Calculated properties

Task: estimate the DFT-PBEsol result for the Ir-Pt-Cu-Al compound IrPtCuAl (Pmmm, #47).
Answer: enthalpy of formation -0.51 eV atom⁻¹

Task: estimate the DFT-r2SCAN result for sodium metaborate (I-42d, #122).
Answer: enthalpy of formation -2.40 eV atom⁻¹
In experiments on NaBO2 (R-3c), the formation enthalpy is -977 kJ/mol (298 K).

Q: What does DFT-HSE06 give for MoIr (P4/mmm)?
A: The enthalpy of formation is -0.34 eV atom⁻¹.

Q: What does MS2 give for Ge3SiTa2 (P3m1, #156) (remark: doubtful: it includes the strain energy of another functional's geometry)?
A: The enthalpy of formation is 0.83 eV atom⁻¹.